Computed values

Compound; Symmetry; Method; Remark; Enthalpy of mixing ΔH_mix from the P6/mmm end members YNi5 and YCo5 [meV atom⁻¹]
Ni2Co3Y; #65; r2SCAN meta-GGA; doubtful: it includes the strain energy of another functional's geometry; 25.99